Calculated properties

compound, space group, case, method, remark, result
oxidation of the Ge–Si bond in Ge(OSiH3)2(SiH3)-SiH3 (a cluster model of native-oxide-covered SiGe) by aqueous H2O2, -, "3 more waters included explicitly, 1 mol dm⁻³ etchant, oxidation proceeds stepwise", PBE0-D3(BJ)/SMD//B3LYP-D4, this method missed its lab check; ωB97M-V's barriers for Ge and SiGe are far above those from measured etch rates, "Gibbs free energy of activation ΔG‡ at 25 °C for the greatest climb from the reactants or any previously reached minimum 88.1 kJ mol⁻¹; log₁₀(k_TST/s⁻¹) per bond (25 °C, [etchant] = 1 M) -2.6"
α-cristobalite SiO2(101) with a single-silanol density of 4.9 nm⁻², -, "band of the O-H stretch of OH bonded to Hf (the 2nd highest in wavenumber of 3 such; one mode per cell) at the reacting site before the step Hf-O-H* + Zr(NMe2)4 → Hf-O-Zr(NMe2)3* + HNMe2 (earlier: HfCl4 binds at O-H and loses Cl as HCl, then H2O replaces the grafted group's Cl with OH, releasing HCl (three times)), slab model with a cell area of 1.6 nm²", r2SCAN+rVV10, -, average length of the bonds undergoing the stretching vibration 0.959 Å; bond-projected interatomic force constant in Cartesian coordinates 51.2 eV/Å²
GaAs, "F-43m, No. 216", "ordered Bi-for-As substitution (1 per 8 As sites), F-43m Ga8As7Bi cell, zero net charge, (111)[11-2] shear deformation with all other strains free to relax", DFT-r2SCAN, -, length of the most stretched Ga–Bi bond at 0% shear strain 2.617 Å; length of the most stretched Ga–Bi bond at 1.4% shear strain 2.621 Å; length of the most stretched Ga–Bi bond at 3.5% shear strain 2.625 Å; length of the most stretched Ga–Bi bond at 7% shear strain 2.631 Å; length of the most stretched Ga–Bi bond at 10.5% shear strain 2.640 Å; length of the most stretched Ga–Bi bond at 14% shear strain 2.649 Å
Si dangling bond with three N back-bonds and added SH near the Si3N4 interface on the polar faces of GaN, -, depth 1.0 Å in a-Si3N4 from interface 2 with the N face (000-1) of GaN, DFT-HSE06, "one site in one model; the site was built around H, so may be tight; a lower structure may be missing; the passivant also bonds to other atoms; the passivant doesn't stay bonded at the defect; the defect moves or rebonds away from this site; not checked against measurements", "passivation reaction energy (negative if exothermic) exchanging atoms with orthorhombic S8 and H2 molecules (Fermi level at mid-gap of GaN) -1.30 eV; defect passivation reaction energy from H2S evolving 1/2 H2, exothermic negative, EF at midgap of GaN -0.87 eV"
cubic GaP, -, "phosphorus antisite on the gallium site (PGa), charge -1, spin 1/2, about C3v symmetry, nucleus: P with 3 Ga at 2.32 Å, 3.2 Å from the atom with the most spin", PBEsol on HSE06 geometries, the isotropic part lacks core polarization; in a test radical the isotropic part was over 25% off the all-electron value, isotropic hfcc a(³¹P) 22.9 MHz; dipolar ³¹P hyperfine coupling T (A∥ = A_iso + 2T) 6.57 MHz
CH3I adsorbed on tetragonal MoSi2(110) with mixed Mo/Si termination, -, -, RPBE//rev-vdW-DF2, the same calculation in rev-vdW-DF2 missed its lab check on binding energies, "harmonic-oscillator adsorption free energy at 10 Pa, 200 °C 0.78 eV; harmonic-oscillator adsorption free energy at 10 Pa, 300 °C 1.01 eV; harmonic-oscillator adsorption free energy at 10 Pa, 400 °C 1.23 eV"
hydrogenated amorphous silicon carbon nitride (SiCN:H) with 21 at.% H (model composition Si46N32C26H28), -, "reaction Si-N + H2 → Si-H + H-N of one molecule with one Si-N bond, at one Si–N bond (1.87 Å) chosen for its low-lying transition state, where the attacked Si has 3 N and 1 C neighbors and the leaving N has 3 Si, at 108° and 133° to the bond", PBE0-D3(BJ) on r2SCAN+rVV10 geometries, the same calculation in r2SCAN+rVV10 missed its lab check on reaction energies; the glass is a bond-switching model; this glass's gap and easiest reactions may be those of defects, "reaction energy ΔE referenced to the isolated molecule and the bare glass, negative if favorable -1.12 eV"
rock-salt MgO, -, "chromium-for-magnesium substitution (CrMg), neutral charge state, spin magnetic moment 4 μB", r2SCAN + T-matrix and Boltzmann transport, this method missed its lab check; leaves out scattering by the defect's spin or reorientation; may not be converged in the phonon mesh, critical defect concentration for a 10% drop in κL at 300 K 2.5e+19 cm^-3; critical defect concentration for a 50% drop in κL at 300 K 5.2e+20 cm^-3
RuCp2/Rh(111) adsorption system with no coadsorbates, -, "coverage 1.01 per nm², reacted: split into RuC5H5 (on Rh) and C5H5 (on Rh), 5 Ru-C bonds opened", vdW-DF2, the same calculation in r2SCAN+rVV10 missed its lab check; other products may be lower, adsorption energy of the reacted state relative to the gas-phase molecule (negative if exothermic) -1.74 eV
H2O(a) → OH(a) + H(a) on the Ru(0001) surface with a preadsorbed fluorine density of 11.8 atoms/nm², -, periodic surface cell of 1.02 square nanometres, harmonic transition-state theory on RPBE//rev-vdW-DF2, "the barrier may be too high, as the path starts above the reactants' lowest state", "log10(kf/s⁻¹) at 200 °C -10.1; log10(kf/s⁻¹) at 300 °C -6.0; log10(kf/s⁻¹) at 400 °C -3.1; log10 of the reverse rate constant in s⁻¹ at 300 °C, per site at unit coverages 8.5; log10 of the reactive sticking probability at 300 °C, assuming no blocking by the layer -16.1"
6-atom Zn nanocluster on W(110) with O occupying threefold hollows in a (2×1) superstructure at 50% of a monolayer, -, "lowest-energy geometry found, no chemical reaction with the support", r2SCAN+rVV10, "this method missed its lab check; a larger cell may hold a lower, longer shape; the flat form isn't level", "island binding energy per atom with respect to well-separated adatoms (> 0 if bound) 0.26 eV; single-atom removal energy, referenced to an isolated adatom on the surface 0.33 eV; formation energy per atom relative to the bulk metal 0.30 eV; per-atom atomization energy of the supported cluster, to free atoms and the bare surface 1.38 eV; fragmentation energy, N → 4 + 2 atoms, both fragments adsorbed 0.43 eV; fragmentation energy, N → 3 + 3 atoms, both fragments adsorbed -0.07 eV"
Ge, -, substitutional cerium dopant, DD-RSH-CAM, a charge may not be stable; a further charge may be stable; this method missed its lab check, upper limit of the stable charge-state range 1 e
hydroxylated bixbyite Y2O3(111) surface with a bridging OH density of 3.1 nm⁻², -, "reaction O-H* + O-Y(C5H5)2* → (O)2Y(C5H5)* + CpH (later ligand exchange; following O-H* + YCp3 → O-Y(C5H5)2* + CpH; the grafted Y is bonded to one O and one OH of the surface), 1.94 nm² simulation cell", transition-state theory on HSE06-D3(BJ)//r2SCAN+rVV10, r2SCAN+rVV10 missed its lab check on barriers, log10 of the rate constant in s⁻¹ at 100 °C -11.9; log10 of the rate constant in s⁻¹ at 200 °C -6.7; log10 of the rate constant in s⁻¹ at 300 °C -3.3; log10 of the rate constant in s⁻¹ at 400 °C -0.9
TiN, Fm-3m, "free-standing 1.84 nm diameter [110] nanowire, 84 atoms per repeat, as Ti42N42", DFT-r2SCAN, "magnetic here, unlike the bulk, perhaps spuriously", N(EF) 0.341 states/(eV atom)
Al(CH3CH(CH2)CH3)(EtCp) adsorbed on Al-terminated Ni2Al3(10-11), -, -, r2SCAN+rVV10//rev-vdW-DF2, "the same calculation in rev-vdW-DF2 missed its lab check; an adsorbate's ring lies on the surface, and has nearly left its metal", "formation energy, ΔE_form, using solid Al, CH4 gas and H2 gas as references 9.15 eV"
"B on the Si site of a Si dangling bond with back bonds to two C and one N, near the interface of nitrided SiO2 on (11-20) 4H-SiC", -, "0.7 Å from interface 1, 4H-SiC side", DFT-r2SCAN, one site in one model; one charge is only metastable; the same calculation in HSE06 missed its lab check, 0/-1 trap level above the valence band edge of 4H-SiC 2.96 eV; -1/-2 trap level above the valence band edge of 4H-SiC 3.44 eV
Ir(111) (clean), -, "band of the symmetric C-H stretch of CH3 bonded to Ga (2 modes per cell) at the reacting site after the step GaMe3 → GaMe2* + Me*, slab model with a cell area of 1.0 nm²", DFT-PBEsol, such values missed their lab check in r2SCAN+rVV10; the product may have lower forms, harmonic vibrational frequency (intensity-weighted average) 2941 1/cm
A-La2O3, -, "vacancy–silicon defect pair (VLa–SiLa), charge -1, spin 1/2, about C1 symmetry, nucleus: La with 7 O at 2.26 to 2.93 Å, 2.51 Å from the atom with the most spin", DD-PBE0 on HSE06 geometries, this charge is never the stable one; the isotropic part lacks core polarization, isotropic part of the ¹³⁹La hyperfine tensor -15.4 MHz; anisotropic ¹³⁹La hyperfine coupling constant b (A∥ = a + 2b) 2.18 MHz
fluorine-terminated m-ZrO2(-111) with a F surface density of 18.0 nm⁻², -, "ligand transfer F* + BCl3 → Cl* + BFCl2, which hands Cl to a top Zr atom (originally bonded to 5 F and 3 O; already with 1 Cl in place of as many F), in-plane supercell area: 1.33 nm2", r2SCAN+rVV10, "a surface atom is also pulled from its site; the product has a lower form; the starting surface has a lower form; the surface is metastable, as it has a lower form", equilibrium length of the newly formed Cl-Zr bond in the optimized product structure 2.31 Å
monoclinic HfO2, P21/c, "vanadium (V, which isn't a vacancy) on Hf's site, charge -2, spin 3/2, about C1 symmetry, nucleus: Hf with 7 O at 2.01 to 2.27 Å, 3.11 Å from the atom with the most spin", PBEsol on HSE06 geometries, hardly checked against measurements for such a metal; the isotropic part lacks core polarization, A_iso(¹⁷⁷Hf) 5.13 MHz; dipolar ¹⁷⁷Hf hyperfine coupling constant T (A∥ = a_iso + 2T) 0.15 MHz
wurtzite Zn0.67Mg0.33O:In with 4.17% cation-site substitution and 2.08% of cation sites vacant for charge compensation, -, "zero pressure, one Zn29Mg16In2O48 SQS, single-domain state", DFT-HSE06, not checked against measurements, C11 198 GPa; C12 110 GPa; C13 88 GPa; C33 117 GPa; C44 46 GPa
Mo(110) (clean), -, "band of the skeletal bend at CH bonded to two C and three Mo (the 3rd highest in wavenumber of 5 such; one mode per cell) at the reacting site after the step Pt(MeCp)Me3 → Pt(MeCp)Me2* + Me*, slab model with a cell area of 1.1 nm²", rev-vdW-DF2, "not checked against measurements; other bonds also changed, which the equation doesn't show; the product may have lower forms", IR intensity per cell from the dynamic dipole normal to the surface 0.6 km/mol
amorphous Ga-Zn mixed oxide with a molar Ga-to-Zn ratio of 1:2, -, "Zn atom (bonded to 4 O; 3.58 Å from the defect) at an O vacancy (charge +2; the missing O was bonded to 1 Ga and 3 Zn; nearest metals Zn at 2.3 Å, Zn at 2.8 Å, Zn at 3.3 Å, Zn at 3.3 Å and Zn at 3.6 Å)", DFT-r2SCAN, "not checked against measurements; a learned potential made the glass; includes a lasting rearrangement of the glass; without the cell's charged background, about 0.2 eV higher per unit of positive charge; with the core hole its sign may differ", initial-state Zn 1s binding energy relative to the average for zinc in the defect-free film -0.03 eV; initial-state Zn 1s core-level shift (CLS) from the same atom's binding energy in the pristine structure 0.32 eV
reaction Ni(CH2CHCH2)(Cp)* → Ni(CH2CHCH)(Cp)* + H* on Ni-terminated δ-Ni2Si(100) (axes b < a < c) precovered with 7.6 H per nm², -, periodic surface cell of 1.05 square nanometres, harmonic transition-state theory on rev-vdW-DF2, "this method missed its lab check on clean surfaces' barriers; the barrier may be too high, as the path starts above the reactants' lowest state; the layer rearranges into a higher form than its reference, and a lower one may exist; may be too fast, as any rise to the separated fragments isn't counted", "log10 of the reactive sticking probability at 300 °C, assuming no blocking by the layer 0.0"